Computed values

According to PBEsol on HSE06 geometries, a complex of a Lu-for-Hf substitution and a Ti-for-Hf substitution (LuHf–TiHf) in baddeleyite-type hafnia (charge +2, spin 3/2, about C1 symmetry, nucleus: O with 2 Hf at 2.17 to 2.19 Å, 1 Ti at 2.21 Å and 2 O at 2.47 to 2.48 Å, 2.47 Å from the atom with the most spin) has a Fermi contact hyperfine coupling a_iso of ¹⁷O of -7.11 MHz, a uniaxial hyperfine constant b of the oxygen-17 nucleus (A∥ = a + 2b) of -25.4 MHz, an eQV_zz/h at the ¹⁷O nucleus of -7.92 MHz and an atomic spin population (Voronoi partitioning) of 0.528 electrons.

At the LAK on r²SCAN geometries level, an O atom (bonded to 3 Zn; 3.12 Å from the defect) at interstitial H (charge -1; as H on metal; nearest metals Zn at 1.6 Å, Zn at 1.7 Å, Zn at 3.2 Å, Zn at 3.2 Å and Zn at 3.2 Å) in a-InZnO (In:Zn = 1:2) (remark: such values missed their lab check; a learned potential made the glass; usually not the lowest form at this charge) shows a ¹⁷O quadrupole coupling constant (C_Q) of 2.54 MHz.

At the r²SCAN+rVV10 level, a van der Waals heterobilayer of CdCl2 on GaSe, antiparallel, sliding AbbA BaC → AbbA CbA (stacking listed bottom to top, anions in uppercase, layers strained to a common in-plane lattice constant) (remark: not checked against measurements; the shear stress is rough) shows a peak interlayer shear stress (out of AbbA BaC stacking) of 257 MPa.

At the r²SCAN+rVV10 level, BF3 adsorbed on the hydroxylated bixbyite In2O3 (111) surface (3.4 bridging OH nm⁻²) (molecular adsorbate, areal density 0.56 nm⁻²) shows a slab deformation energy of 0.47 eV, a deformation energy of the adsorbate of 2.17 eV, an adsorbate-surface interaction energy relative to the deformed fragments of -4.87 eV, a nonlocal vdW term of the adsorption energy of -0.25 eV, a ΔZPE of adsorption of 0.02 eV and a largest harmonic wavenumber of the adsorbed species of 1164 cm-1.

At the rev-vdW-DF2 level, an ordered monolayer of the thiol C11H22S (R-SH → RS* + ½ H2, R = undec-10-enyl) on clean Ni(111) (remark: not checked against measurements; a small difference, which magnifies errors) shows an energy change per molecule added on taking the packing density from 3.85 to 4.81 per nm² (negative if energy is released) of -2.4 eV and an energy change per molecule added on taking the packing density from 4.81 to 5.50 per nm² (negative if energy is released) of -2.9 eV.

At the DFT-r2SCAN level, cubic GaSb (gallium antimonide) (F-43m) (under (111)[-1-12] shear, all other stress components relaxed) shows a τ_true at shear strain γ = 1.4% of 0.41 GPa, a τ_true at shear strain γ = 3.5% of 1.06 GPa, a τ_true at shear strain γ = 7% of 2.19 GPa, a τ_true at shear strain γ = 10.5% of 3.33 GPa, a τ_true at shear strain γ = 14% of 4.45 GPa and a τ_true at shear strain γ = 17.5% of 5.38 GPa.

At the DFT-r2SCAN level, an O atom (neighbours Zn at 1.90 Å (which has 4 O), Zn at 2.01 Å (4 O), Zn at 2.03 Å (4 O), In at 2.29 Å (5 O); 3.36 Å from the defect) at an O vacancy (charge +2; the missing O was bonded to 2 In and 2 Zn; nearest metals In at 2.1 Å, Zn at 2.4 Å, In at 2.6 Å, Zn at 2.8 Å and Zn at 2.8 Å) in amorphous oxide with a metal composition of In:Ga:Zn = 5:1:3 (remark: such values missed their lab check; a learned potential made the glass; includes a lasting rearrangement of the glass) shows a ¹⁷O quadrupole coupling constant (C_Q) of 4.31 MHz and a η_Q of 0.65.

At the r²SCAN+rVV10 level, a shorted capacitor of wurtzite ZnO (0001) between N-ended HfN(111) electrodes (8 cation planes thick, rock-salt HfN strained to fit the film, abrupt single-domain model, planes counted from the interface that the polarization points away from) (remark: not checked against measurements; an electrode reconstructed) shows an out-of-plane polar cation–anion displacement in cation layer 1 of 0.74 Å, an out-of-plane polar cation–anion displacement in cation layer 2 of 0.69 Å, an out-of-plane polar cation–anion displacement in cation layer 3 of 0.66 Å, an out-of-plane polar cation–anion displacement in cation layer 4 of 0.64 Å, an out-of-plane polar cation–anion displacement in cation layer 5 of 0.64 Å and an out-of-plane polar cation–anion displacement in cation layer 6 of 0.64 Å.